Simulation summary

orthorhombic Cl4CsPdTl (Pmmm, orthorhombic)
functional: r2SCAN+rVV10
energy above hull: 26 meV/atom
cohesive energy: 3.18 eV/atom
density: 4.24 g/cm³
formation energy with spin-orbit coupling: -1.323 eV/atom

tetragonal Al2MnV3 (P4mm, tetragonal)
functional: DFT (r2SCAN)
permittivity at 633 nm (ε1): 9.8
permittivity at 633 nm (ε2): 26

tetragonal Cl5CuRb2 (I4mm, tetragonal)
functional: hybrid DFT (HSE06)
theoretical least direct gap: 1.32 eV
theoretical band gap with spin-orbit coupling: 1.11 eV

tetragonal Ca2CuNPt (P4/mmm, tetragonal)
functional: DFT (r2SCAN)
field gradient Vzz (Ca): -6.58 ×10²¹ V/m²
field gradient's asymmetry (Ca): 0.26
quadrupole coupling size (Ca): 6.50 MHz
highest NQR line (Ca): 1.38 MHz
field gradient Vzz (Cu): -9.82 ×10²¹ V/m²
field gradient's asymmetry (Cu): 0.00

BaC2S2O6F6 (C2/c)
functional: r2SCAN+rVV10
electron mass within layers: 2.1 m_e
electron density of states mass: 3.6 m_e
effective density of conduction states at 300 K: 1.7e+20 per cm³
distance to the next conduction band: 0.00 eV
hole mass: 9.1 m_e
hole mass within layers: 6.1 m_e

rhombohedral RuTa2V3 (R-3m, rhombohedral)
functional: DFT (r2SCAN)
states at the Fermi level per eV per atom of its element (Ta 5d): 0.45
states at the Fermi level per eV per atom of its element (V 3d): 0.83
states at the Fermi level per eV per atom of its element (Ru 4d): 0.40

hexagonal B6LiV2 (P6/mmm, hexagonal)
functional: DFT (r2SCAN)
states at the Fermi level per eV per atom of its element (V 3d): 0.94
states at the Fermi level per eV per atom of its element (B 2p): 0.10

monoclinic Ga2Ge4La3 (C2/m, monoclinic)
functional: DFT (r2SCAN)
electrons per atom (filled shells, Ga 4p): 2.0
band centre from the Fermi level (filled shells, Ga 4p): -3.42 eV
electrons per atom (filled shells, Ge 4s): 1.3
band centre from the Fermi level (filled shells, Ge 4s): -9.17 eV
electrons per atom (filled shells, Ge 4p): 2.7
band centre from the Fermi level (filled shells, Ge 4p): -3.44 eV

monoclinic CuMg8Pd2 (C2/m, monoclinic)
functional: DFT (r2SCAN)
field gradient Vzz (Pd): 2.45 ×10²¹ V/m²
field gradient's asymmetry (Pd): 0.19
quadrupole coupling size (Pd): 39.1 MHz
highest NQR line (Pd): 11.6 MHz
field gradient Vzz (Cu): 1.25 ×10²¹ V/m²
field gradient's asymmetry (Cu): 0.57

Ba2Pt4AgSb3 (P-4m2), 121Sb Mössbauer spectrum
functional: DFT (r2SCAN)
mean isomer shift against InSb: 1.14 mm/s

triclinic GaInS2Te2Zn (P1, triclinic)
functional: r2SCAN+rVV10
band centre from the valence band top (filled shells, Ga 4s): -7.30 eV
electrons per atom (filled shells, Ga 4p): 1.8
electrons per atom (filled shells, Te 5s): 1.7
band centre from the valence band top (filled shells, Te 5s): -10.59 eV
electrons per atom (filled shells, Te 5p): 4.4
band centre from the valence band top (filled shells, Te 5p): -2.03 eV

cubic Cs2IrO6Rb (Fm-3m, cubic)
functional: DFT (r2SCAN)
volume: 19 Å³/atom